FeAlSb6 [C2/m] by r²SCAN+rVV10 => mean Bader charge (Fe) 0.03 e, mean Bader charge (Al) 1.67 e, mean Bader charge (Sb) -0.28 e
SrPdF4 [Fddd] by r2SCAN => mean Bader charge (Sr) 1.74 e, mean Bader charge (Pd) 1.17 e, mean Bader charge (F) -0.73 e
Ag3Cl3F [Cmcm] by r²SCAN+rVV10 => mean Bader charge (Ag) 0.76 e, mean Bader charge (Cl) -0.53 e, mean Bader charge (F) -0.71 e
Cs2HfI6 [Fm-3m] by r²SCAN+rVV10 => mean Bader charge (Cs) 0.84 e, mean Bader charge (Hf) 2.10 e, mean Bader charge (I) -0.63 e
CsHgTe2 [Cccm] by r²SCAN+rVV10 => mean Bader charge (Cs) 0.79 e, mean Bader charge (Hg) 0.03 e, mean Bader charge (Te) -0.41 e
CrNb2Se6 [P-1] by r²SCAN+rVV10 => mean Bader charge (Cr) 1.20 e, mean Bader charge (Nb) 1.67 e, mean Bader charge (Se) -0.76 e
Ce2PdCuSb4 [P-4m2] by r²SCAN+rVV10 => mean Bader charge (Ce) 1.48 e, mean Bader charge (Pd) -0.66 e, mean Bader charge (Cu) -0.06 e, mean Bader charge (Sb) -0.56 e
La5Y11O24 [P1] by r2SCAN => mean Bader charge (La) 2.09 e, mean Bader charge (Y) 2.21 e, mean Bader charge (O) -1.45 e
HfTiTaNb [P4mm] by r2SCAN => mean Bader charge (Hf) 0.49 e, mean Bader charge (Ti) 0.55 e, mean Bader charge (Ta) -0.62 e, mean Bader charge (Nb) -0.41 e
KCeInSe3 [P2_1/m] by r²SCAN+rVV10 => mean Bader charge (K) 0.82 e, mean Bader charge (Ce) 1.82 e, mean Bader charge (In) 0.61 e, mean Bader charge (Se) -1.09 e
Cs2URu3O12 [R-3m] by r2SCAN => mean Bader charge (Cs) 0.92 e, mean Bader charge (U) 3.00 e, mean Bader charge (Ru) 2.23 e, mean Bader charge (O) -0.96 e
SrNi2Cu [R-3m] by r2SCAN => mean Bader charge (Sr) 1.33 e, mean Bader charge (Ni) -0.48 e, mean Bader charge (Cu) -0.37 e